DFT (r2SCAN) run on ZnSe (space group F-43m) doped with 6.9×10²⁰ cm⁻³ Li occupying 3.12% of the Zn sublattice, periodic dopants in the neutral charge state, lattice vectors of the r2SCAN-relaxed undoped host, spin-orbit effects omitted (remark: not checked against measurements) finished: hole Fermi energy E_v − E_F of the undoped host at equal hole density in the rigid-band approximation = 0.143 eV, D(E_F) for rigid bands of the pure host at matched hole density = 7.3e+21 per eV per cm³
PBEsol on HSE06 geometries run on m-HfO2, zirconium at the hafnium position paired with copper at an interstitial site, charge 0, spin 1/2, about C1 symmetry, nucleus: Zr with 7 O at 2.10 to 2.32 Å and 1 Cu at 2.55 Å, part of the defect and with the most spin (remark: this charge is never the stable one) finished: spin density integrated over the atom's Voronoi cell = 0.204 electrons